compound; space group; system; theory; remark; result
free-standing defect-free H-phase MoS2 monolayer with one Ti adatom, at 6% biaxial tensile strain; -; -; HSE06+rVV10 on r2SCAN+rVV10 geometries; the same calculation in r2SCAN+rVV10 missed its lab check; −ΔE_ads at the most stable site, relative to the free atom 5.08 eV
rock-salt HfN; Fm-3m; structure optimized with r2SCAN; r2SCAN + Boltzmann transport with a constant mean free path; not checked against measurements; "relative resistivity change in a transverse magnetic field (orbital effect, averaged over three axes, B times mean free path of 100 T nm) 0.51 %; relative resistivity change in a transverse magnetic field (orbital effect, averaged over three axes, B times mean free path of 1000 T nm) 8.4 %; orbital LMR at B × MFP = 100 T nm (mean of three axes) 0.29 %; orbital LMR at B × MFP = 1000 T nm (mean of three axes) 2.8 %"